NiBr2 [R-3m], sheet, 3 layers by LDA => largest local spin magnetic moment μ_spin 1.346 μ_B
Al4P3N [P-43m], Ge substituting for P, 1 in 12 by mBJ => largest local spin magnetic moment μ_spin 0.301 μ_B
Li2CuO2 [Immm], (010) surface, 7.4 Å film by PBE (remark: doubtful) => largest local spin magnetic moment μ_spin 0.560 μ_B
NaCoF4 [Cmmm, no. 65], (010) face, 3.6 Å film by PBEsol+U => largest local spin magnetic moment μ_spin 3.254 μ_B
CrFeO3 [R-3, no. 148] by optB88-vdW => largest local spin magnetic moment μ_spin 3.742 μ_B
CdCl2-type CoCl2 [R-3m, no. 166], free-standing 2D crystal, 4 layers by LDA => largest local spin magnetic moment μ_spin 2.450 μ_B
MnBi2Te4 [R-3m, no. 166], free-standing 2D crystal, 1 layer by TPSS => largest local spin magnetic moment μ_spin 4.188 μ_B
Sr2GaVO6 [Fm-3m, no. 225], neutral gallium-on-vanadium antisite defect (Ga(V)), 40-atom cell by r²SCAN => largest local spin magnetic moment μ_spin 0.005 μ_B
NiO [R-3m] by WC => largest local spin magnetic moment μ_spin 1.323 μ_B [experiment: ordered moment = 2 μB (rhombohedral, for Ni, neutron diffraction)]
CdMnZnTe3 [Imm2, no. 44], (010) face, 4.4 Å film by LDA => largest local spin magnetic moment μ_spin 4.626 μ_B
YAlO3 [R32, no. 155], nitrogen substitutional on oxygen (N(O)) (next to 2 Al and 2 Y), 8.33% N by r²SCAN (remark: doubtful) => largest local spin magnetic moment μ_spin 0.530 μ_B
Al3NO3 [R-3m, no. 166], carbon substitutional on nitrogen (C(N)), 1 in 4 by PBE+D3(BJ) => largest local spin magnetic moment μ_spin 0.734 μ_B
manganosite (MnO), neutral native oxygen interstitial (O(i)), 32-atom cell by PBEsol (remark: not the ground state; doubtful) => largest local spin magnetic moment μ_spin 4.135 μ_B
VOCl [Pmmn, no. 59], free-standing 2D crystal, 2 layers by r2SCAN+rVV10 => largest local spin magnetic moment μ_spin 1.511 μ_B
TiVS4 [P2/m] by LDA (VWN) (remark: doubtful) => largest local spin magnetic moment μ_spin 0.000 μ_B
CrPtTe2 [P-3m1, no. 164], (10-10) face, 10.9 Å film by HSEsol (remark: doubtful: the cells may differ in a second way, such as a distortion that only some of them made, so their differences needn't come from the stated change) => largest local spin magnetic moment μ_spin 3.961 μ_B